According to DFT-LDA, Ca3ZnO4 (P-43m, no. 215) (remark: doubtful) has a hole mass (harmonic mean over directions) of 8.681 m_e.
At the rev-vdW-DF2 level, GeSb2Se4 (R3m) (remark: doubtful: the gap is so narrow that the bands may be inverted) shows a hole mass (harmonic mean over directions) of 0.173 m_e.